{"formula": "ZrGeSi₂O₈", "sg": "P2/m", "xc": "DFT (PBE)", "hole effective mass (harmonic mean over directions) [m_0]": 1.613}
{"formula": "Fe2S3", "sg": "R-3c", "xc": "rSCAN", "average volume per atom [Å^3/atom]": 14}